DFT results

Crystal; Space group; Case; Theory; Smallest vertical quasi-particle gap at the G₀W₀ level with an r²SCAN reference [eV]; Difference between the direct and fundamental band gaps (G0W0 from r2SCAN) [eV]
MoOBr₄; I4; start: r²SCAN; G₀W₀@r2SCAN; 1.49; 0.00
Cs2LiYBi2; P-4m2; start: r²SCAN; G₀W₀@r2SCAN; 2.29; 0.07